Computed values

We ran transition-state theory on rev-vdW-DF2//r2SCAN+rVV10 (no better than guessing on published processes) on the initial uptake of MoO2Cl2 after the inhibitor butanethiol (100 Pa; a full layer wherever it stays) on TiN(111), with a full layer of NH in the places of the next N versus amorphous HfO2 with 6.7 OH per nm² (precursor pressure at the surface 10 Pa) (remark: this method missed its lab check on sticking probabilities; first steps on ideal surfaces, not a film's selectivity; one patch of a glass that a learned potential made; the limits are for a further step that takes 1 s or no time; this approach missed its lab check on selectivity) and found that its lower limit of log10 of the uptake rate on NH-covered TiN over that on HfO2 (250 °C) is -6.0 and its upper limit of log10 of the uptake rate on NH-covered TiN over that on HfO2 (250 °C) is 0.9.